thermal ALD of Rh on Rh(111) from [RhCl(CO)2]2, then O3, doses: 10 Pa for 2 s then 100 Pa for 10 s, with 5 s purges
functional: a mean-field microkinetic model on r²SCAN+rVV10//rev-vdW-DF2 (worse than guessing on published processes)
remark: this model missed its lab check; the model has no sink for the precursor's carbon, so any that stays limits growth; no sign that the precursor is stable; the slab's lower magnetic state isn't used
highest temperature of the ALD window (scanned from 50 to 400 °C): 325 °C

thermal ALD of ruthenium films on Ru(0001) from the amidinate precursor Ru(Me-amd)2(CO)2 with HCOOH as the second reactant, doses: 10 Pa for 2 s then 100 Pa for 10 s, with 5 s purges, Me-amd: N,N'-dimethylacetamidinate
functional: a mean-field microkinetic model on rev-vdW-DF2 (worse than guessing on published processes)
remark: this model missed its lab check; the model has no sink for the precursor's carbon, so any that stays limits growth; no sign that the precursor is stable; rests on which adsorbates are assumed to crowd each other; the precursor may go on decomposing, so the real window may end far lower; the film may be impure
highest temperature of the ALD window (scanned from 50 to 400 °C): 400 °C